r2SCAN+rVV10 gives Cd3Te2Br2 [P42/nmc] a net magnetic moment of 0.00 μB per atom.
r²SCAN predicts that BiBAsO3(BO3) [P213] has a net magnetic moment of 0.00 μB per atom.
r²SCAN gives GaTi3N3 [P4/nmm] a net magnetic moment of 0.00 μB per atom.
r²SCAN predicts that Mg3Hf6N8 [P-3m1] has a net magnetic moment of 0.00 μB per atom.
r2SCAN+U predicts that Sr2MnSi2O7 melilite has a net magnetic moment of 0.00 μB per atom.
r2SCAN+rVV10 predicts that MgRhCuCdSb2 [Cc] has a net magnetic moment of 0.00 μB per atom.
r²SCAN gives Li4Pt21Cu14 [C2/m] a net magnetic moment of 0.00 μB per atom.
r²SCAN gives Bi3VO7 [P-1] a net magnetic moment of 0.00 μB per atom.
r²SCAN predicts that LaPd7 [P63/mmc] has a net magnetic moment of 0.00 μB per atom.
r²SCAN gives PbTi3O7 [P21/m] a net magnetic moment of 0.00 μB per atom.
r²SCAN gives Hf2ZrC3 [P-3m1] a net magnetic moment of 0.00 μB per atom.
r²SCAN predicts that Al5C3N [P63mc] has a net magnetic moment of 0.00 μB per atom.
r²SCAN gives Ta5Ni35CuIn5Te4 [Amm2] a net magnetic moment of 0.00 μB per atom.
r²SCAN gives Cr2Pa2O11 [R-3m] a net magnetic moment of 0.00 μB per atom.
r²SCAN gives CaMn2AsN [Cmcm] a net magnetic moment of 0.00 μB per atom.
r²SCAN predicts that Ba2C20F3 [Pmmm] has a net magnetic moment of 0.00 μB per atom.
r²SCAN predicts that Ti2O2N [R-3m] (remark: the magnetic order is undecided) has a net magnetic moment of 0.13 μB per atom.
GGA-PBEsol predicts that Hf5Au2B8 [P-3m1] has a net magnetic moment of 0.00 μB per atom.
r²SCAN gives Y5Pd3 [P63/mcm] a net magnetic moment of 0.00 μB per atom.
r²SCAN predicts that V2CSb [R-3m] has a net magnetic moment of 0.00 μB per atom.
r²SCAN gives Hf5Ta3N12 [Pm] a net magnetic moment of 0.00 μB per atom.
HSE gives KDySe2 [R-3m] (remark: 4f moments left out) a net magnetic moment of 0.00 μB per atom.
r2SCAN+rVV10 gives NaCaAlH2F4 [P321] a net magnetic moment of 0.00 μB per atom.
r²SCAN gives NaIn3P2Te2 [P-4m2] a net magnetic moment of 0.00 μB per atom.